rMS-RPBEl run on ordered Hf0.75Zr0.25O2 (Pm, monoclinic) finished: mean electron effective mass = 0.96 electron masses
HISS run on BiRhBr6 (C2, monoclinic), freestanding sheet, 2 layers thick finished: mean electron effective mass = 4.35 electron masses
r2SCAN run on CaMgN12 (F222, orthorhombic) finished: mean electron effective mass = 0.79 electron masses
LDA run on WSTe (R3m, rhombohedral), freestanding sheet, 1L nanosheet finished: mean electron effective mass = 0.62 electron masses
r2SCAN run on SnZnTe2 (P63mc, hexagonal) finished: mean electron effective mass = 0.29 electron masses
r2SCAN run on ordered Si0.5Ge0.5O2 (C2, monoclinic) finished: mean electron effective mass = 0.51 electron masses
r2SCAN run on Ag2SiSe3 (Cmc21, orthorhombic) finished: mean electron effective mass = 0.15 electron masses
TASK run on CsAgS3 (C2/c, monoclinic) finished: mean electron effective mass = 0.85 electron masses
r2SCAN run on K2LaReN4 (I-4, tetragonal) finished: mean electron effective mass = 0.92 electron masses
r2SCAN run on SnC2N4 (Pn-3m, cubic) finished: mean electron effective mass = 1.15 electron masses
rev-vdW-DF2 run on W2Mo3S4Se6 (Cm, monoclinic) (remark: doubtful) finished: mean electron effective mass = 0.68 electron masses
r2SCAN+rVV10 run on ZrOTe (P4/nmm, tetragonal), freestanding sheet, 1L nanosheet finished: mean electron effective mass = 1.26 electron masses
r2SCAN run on Fr3KBr3Cl (Amm2, orthorhombic) finished: mean electron effective mass = 0.37 electron masses
PBEsol run on Cs2AsPS6 (Imm2) finished: mean electron effective mass = 0.71 electron masses
r2SCAN run on Ca7MgC16 (Fmmm) finished: mean electron effective mass = 0.50 electron masses
HISS run on Sn2Te5 (C2/m) finished: mean electron effective mass = 0.21 electron masses